DFT results

Calculations on MoO(OH)F<sub>2</sub>* dissociation to MoO<sub>2</sub>F<sub>2</sub>* + H* at the (110) surface of molybdenum with rev-vdW-DF2 (remark: this method puts whole depositions too far uphill) yield an energy of reaction with all species adsorbed separately of -1.00 eV.

Calculations on H⁺ dissociation from C<sub>5</sub>H<sub>10</sub>NO<sub>2</sub>⁺ (the conjugate acid of C<sub>5</sub>H<sub>9</sub>NO<sub>2</sub>) in aqueous medium (ligand, in any protonation state: L-prolinate) with LC-ωPBE-D3(BJ)/SMD//B3LYP-D4 with no outer waters and a literature proton hydration energy (remark: the same calculation in ωB97M-V/SMD missed its lab check; the method's mean absolute error on like measurements is 3.8 log units) yield an acid ionization constant (pK_a) at 25 °C of 3.0.

Calculations on the reaction Ni(hfac)2* → Ni(hfac)2(g) at the added Ni atom (originally bonded to 4 Cl) on NiCl<sub>2</sub> (10-14) with one NiCl<sub>2</sub> unit added (1.44 nm² cell) with ωB97M-V//r2SCAN+rVV10 (remark: not checked against measurements; a structure isn't fully relaxed; another spin state is close in energy; crowded by its periodic images) yield a desorption energy of the etching product of 1.99 eV.

Calculations on the reaction Mg-O + HF → Mg-F + H-O of one molecule with one Mg-O bond in MgSiO<sub>3</sub> glass (at one 3.05 Å bond picked as typical, with the attacked Mg bonded to 5 O, and the leaving O to 2 Si at angles of 77° and 149° to the bond, in the product) with r2SCAN+rVV10 (remark: a learned potential made the glass; other bonds change too; the attacked bond doesn't fully break) yield a Mg–O distance for the scissile bond (attacked to departing atom) of 2.88 angstrom, a distance between the attacked Mg and the F of the molecule of 1.96 angstrom, a d(F_molecule–H_transferred) of 3.17 angstrom and an O···H distance (leaving atom to transferred atom) of 1.00 angstrom.